DFT results

We ran r²SCAN+rVV10 on the band of the Mo-N stretch of N bonded to C and Mo (mixed with the C-N stretch of N bonded to C and Mo; rock of CH3 bonded to C; one mode per cell) at the reacting site after the step O-H* + Mo(NtBu)2(NMe2)2 → O-Mo(NtBu)2(NMe2)* + HNMe2 on SiO2(101) (α-cristobalite, 4.9 single silanols/nm²) (supercell cross-section 1.6 nm²) (remark: such values missed their lab check in r2SCAN+rVV10; the product may have lower forms) and found that its harmonic vibrational frequency is 1118 cm-1.